PBEsol on HSE06 geometries predicts that La_Zr-La_Zr in zircon (ZrSiO4) (charge -1, spin 1/2, about Cs symmetry, nucleus: La with 8 O at 2.27 to 2.49 Å, part of the defect, 2.39 Å from the atom with the most spin) (remark: the isotropic part lacks core polarization) has an isotropic part of the ¹³⁹La hyperfine tensor of -18.7 MHz and a lanthanum-139 axial hyperfine parameter b (with A∥ = a + 2b) of 36.7 MHz.
DD-PBE0 on HSE06 geometries gives Al on La's site next to Zr on La's site in hexagonal La2O3 (P-3m1) (charge 0, spin 1/2, about Cs symmetry, nucleus: La with 7 O at 2.37 to 2.78 Å, 6.43 Å from the atom with the most spin, mean of 2 alike) (remark: hardly checked against measurements for such a metal; this charge is never the stable one; the isotropic part lacks core polarization) an isotropic part of the ¹³⁹La hyperfine tensor of 8.18 MHz and a lanthanum-139 axial hyperfine parameter b (with A∥ = a + 2b) of -0.14 MHz.